{"compound": "am-InGaZnO4", "system": "O atom (bonded to 1 In, 1 Ga and 1 Zn; 3.12 Å from the defect) at an O vacancy holding one H (charge +1; as H on metal; the missing O was bonded to 3 In and 1 Zn; nearest metals Zn at 2.1 Å, In at 2.1 Å, In at 2.6 Å, In at 2.8 Å and Ga at 3.0 Å)", "method": "LAK on r2SCAN geometries", "remark": "such values missed their lab check; a learned potential made the glass; the structure isn't a minimum in HSE06", "¹⁷O quadrupolar coupling constant C_Q [MHz]": 4.60}